Crystal & Symmetry & Functional & r2SCAN resistivity of a square wire of width 8 nm at 300 K [μΩ cm] \\
\hline
Zr2CN & P4/mmm & DFT-r2SCAN & 20.2 \\
Ta2MoCN2 & Amm2 & DFT-r2SCAN & 61.5 \\
Cu$_3$Pd$_2$ & I4/mmm & DFT-r2SCAN & 14.4 \\
Be$_3$Ni$_2$Si & R$\bar{3}$m & DFT-r2SCAN & 19.4 \\